DFT results

When a fourfold-coordinated vacancy adjacent to one La dopant in polar HfO2 at Δμ(O) = −2 eV is calculated with r²SCAN (Freysoldt) (remark: Fermi level 2 eV below the conduction edge), the formation energy of the defect is 3.90 eV.